Simulation summary

compound, space group, system, theory, remark, result
In2AsSb(110) surface, I-42d, 11.2 Å film, DFT-LDA, doubtful: it includes the strain energy of another functional's geometry, surface energy γ 0.6 J/m2
MgHgTe2(100) surface, Pmn2_1, 4.6 Å film, WC, -, CBM depth below vacuum 3.2 eV
Sc3Pd2(101) surface, P4/mmm, 12.8 Å film, SevenNet-l3i5 (machine-learned potential), -, surface energy γ 1.1 J/m2
TaPd11Sn4, P4/mmm, middle pair, DFT (r2SCAN), -, a 8.076 angstrom; c-axis length 7.998 angstrom; shortest Ta–Ta distance 3.999 angstrom